Calculated properties

When BeZn₃Te₄ (P4̄3m) is calculated with GGA-PBEsol, the calculated smallest direct gap is 1.772 eV.

When AlB₄N₅ (Imm2) ((001) in-plane biaxial strain of -1%) is calculated with TASK, the calculated smallest direct gap is 4.552 eV.

We ran HSE on CsRbLi₂Se₂ (P4mm) and found that its calculated smallest direct gap is 3.483 eV.

When Sc₆AlN₇ (Immm) (under biaxial strain of +1.6% in the (001) plane, other dimensions fixed) is calculated with LDA (remark: doubtful: the gap is so narrow that the bands may be crossed or inverted), the calculated smallest direct gap is 0.424 eV.